First-principles data

Ba-Pb compound BaPb3 [R-3m], +2.25% strain along [0001], no Poisson relaxation
functional: DFT (PBEsol)
remark: doubtful
strain energy: 3.473 meV atom⁻¹

R-phase NiTi [P-3], +1% strain along [0001], no Poisson relaxation
functional: MACE-MPA-0 (machine-learned potential)
strain energy: 0.768 meV atom⁻¹
σ (uniaxial, tension positive): 1.776 GPa

Si3Ge5 [R3m], +3% equibiaxial strain in (0001)
functional: Tersoff (force field)
strain energy: 22.52 meV atom⁻¹
mean biaxial stress (tension positive): 5.309 GPa

Ti2Cl3Br3 [Amm2], (010)-plane biaxial strain: +3%, cell clamped out of plane
functional: rev-vdW-DF2
strain energy: 6.010 meV atom⁻¹
mean biaxial stress (tension positive): 1.489 GPa

anti-CdI2-type Ti2O [P-3m1], -3% strain along [1-100], no Poisson relaxation
functional: CHGNet 0.3.0 (machine-learned potential)
strain energy: 5.084 meV atom⁻¹
σ (uniaxial, tension positive): -3.898 GPa

γ-TiCu, [001], [100] shear strain component = +2.25%
functional: MACE-MPA-0 (machine-learned potential)
strain energy: 1.931 meV atom⁻¹
shear stress τ: 1.908 GPa

Sn2Ge2Si3 [R3m], -0.8% equibiaxial strain in (0001)
functional: BEEF-vdW
strain energy: 1.536 meV atom⁻¹
mean biaxial stress (tension positive): -1.127 GPa

Sc2Te3 [Fddd], +3.6% shear strain between [100] and [001]
functional: PET-OMAD-S (machine-learned potential)
strain energy: 3.533 meV atom⁻¹
shear stress τ: 1.106 GPa